When an O atom (bonded to 4 In at 2.10 to 2.59 Å) in a-In-Ga-O (cation ratio In:Ga = 1:1) (quenched sample no. 5, free of defects) is calculated with r2SCAN with semicore states (remark: such values missed their lab check; a learned potential made the glass), the NQCC C_Q for ¹⁷O is 4.53 MHz. When an isolated slab with 6 metal-atom layers built from bulk ferroelectric Pca21 HfO2 in the (100) orientation (polarization along c, 1×2 supercell of 51 Å², unpassivated, 1 Y on Hf sites plus 1 H_i, dopants in the first subsurface cation layer) is calculated with r2SCAN+rVV10 (remark: this method missed its lab check; includes a move of the H to the surface; the doped film is only metastable with the dopants in the middle), the dopant segregation energy E_seg referenced to the film's middle layers (negative when segregation is favoured) is -1.066 eV per Y.